Simulation summary

HISS run on oxygen vacancy with incorporated nitrogen near the interface between amorphous SiO2 and the amorphous InGaZnO4 beneath it, depth in a-InGaZnO4 = 2.2 Å, relative to interface 2 (remark: one site in one model; not checked against measurements) finished: binding energy Eb referenced to an isolated N atom, positive for a bound state, with the defect charge unchanged at 0 = 4.46 eV, N binding energy with EF at the conduction band edge of a-InGaZnO4 (free-atom reference, positive = bound) = 5.20 eV